Simulation summary

## Pb3S2Se [P-3m1]
HSE03 results
calculated smallest valence-to-conduction band gap at the same k-point: 0.596 eV